Computed values

Within DFT-PBEsol, the band of the bend of OH bonded to Hf (one mode per cell) at the reacting site after the step O-HfCl(OH)2* + H2O → O-Hf(OH)3* + HCl (earlier: HfCl4 binds at O-H and loses Cl as HCl, then H2O replaces the grafted group's Cl with OH, releasing HCl (twice)) on α-cristobalite SiO2(101) with a single-silanol density of 4.9 nm⁻² (1.6 nm² cell) (remark: not checked against measurements; the product may have lower forms; less sure, as it couples to atoms that were held; rough, from few k-points) is found to have a total in-plane IR intensity per cell (both components added) of 140 km/mol.